DFT results

Formula	Space group	Method	Result
MnAl2Te4	I-42m	r2SCAN+rVV10	K0 35 GPa
Sr3SnBr4F4	P4mm	r²SCAN	dNN(Sr–F) 2.50 Å; dNN(Sn–F) 2.52 Å; dNN(Sn–Br) 3.19 Å; dNN(Sr–Br) 3.20 Å
Rh2TeSeBr2	Cm	r2SCAN+rVV10	electron band mass 0.48 m_e
ZrIrGe	Pnma	r²SCAN	resistivity × MFP, worst axis 24.2 ×10⁻¹⁶ Ω m²